Task: estimate the DFT (PBE) result for Ca$_2$RuNbO$_6$ (space group I4/m, #87).
Answer: electronic DOS in a window of about ±0.2 eV centered on the Fermi energy 0.367 states/eV per atom, spin polarisation near the Fermi level -92.18 % and highest spin moment of any atom 0.769 Bohr magnetons

Q: What does DFT (PBE) give for Li$_3$TaO$_4$ (space group Pmn2$_1$, #31) (remark: doubtful)?
A: The hole effective mass (harmonic mean over directions) is 3.229 m₀.

Task: estimate the PW91 result for Cs$_2$CuF$_6$ (space group Fm$\bar{3}$m, #225) (-4.5% (001) biaxial strain).
Answer: total magnetic moment per atom 0.11 μB per atom

Task: estimate the PET-MAD-S 1.6 (machine-learned potential) result for ordered Ga$_{0.5}$Al$_{0.5}$P (space group Pmn2$_1$, #31).
Answer: G$_{Hill}$ 48.72 GPa, VRH-averaged elastic modulus E 121.7 GPa, Poisson's ratio (Voigt–Reuss–Hill average) 0.249, calculated Vickers hardness (empirical relation) 7.357 GPa, longitudinal acoustic velocity (polycrystalline average) 6.723 km/s and transverse wave speed c$_T$ in a polycrystalline solid 3.888 km/s

Task: estimate the DFT (PBEsol) result for Ac$_2$ZnSn (space group Fm$\bar{3}$m, #225).
Answer: heat of formation -0.45 eV atom⁻¹

Task: estimate the PET-OMat-S (machine-learned potential) result for Pt$_3$IrAl$_4$ (space group R3, #146).
Answer: bulk modulus B 190 GPa

Task: estimate the DFT-LDA result for Fe5B2Si (space group I4/mcm).
Answer: electronic DOS in a window of about ±0.4 eV centered on the Fermi energy 0.928 states/eV per atom, spin polarisation near the Fermi level -40.88 % and highest spin moment of any atom 1.923 Bohr magnetons

Task: estimate the DFT (PBEsol) result for InAl$_2$Sb$_3$ (space group I$\bar{4}$m2, #119) (remark: without LO-TO splitting).
Answer: highest-frequency Γ mode without LO–TO splitting 322 cm⁻¹

Q: What does rigid-ion Morse (force field) give for ordered Ge$_{0.25}$Si$_{0.75}$O$_2$ (space group Cmmm, #65) ([010] axis strained uniaxially by -2.25%)?
A: The average volume per atom is 8.5 Å^3/atom.

Q: What does MACE-MPA-0 (machine-learned potential) give for RuNi2Ge (space group Fm-3m)?
A: The heat of formation is 0.09 eV atom⁻¹.

Q: What does DFT (PBEsol) give for In$_3$AlP$_2$As$_2$ (space group Cm, #8)?
A: The crystallographic density D$_x$ is 4.771 g/cm3, the mean nearest-neighbour (NN) spacing is 2.479 Å, the a-axis lattice constant is 13.79 Å, the b is 4.161 Å, the c-axis lattice parameter is 7.186 Å and the β angle of the conventional unit cell is 99.95 °.

Task: estimate the DFT-LDA result for rock-salt ScSb (space group Fm-3m).
Answer: stiffness matrix element C44 24.69 GPa, Poisson's ratio (Voigt–Reuss–Hill average) 0.279, longitudinal acoustic velocity (polycrystalline average) 4.759 km/s, transverse wave speed c$_T$ in a polycrystalline solid 2.637 km/s and θ$_D$^el 304.7 K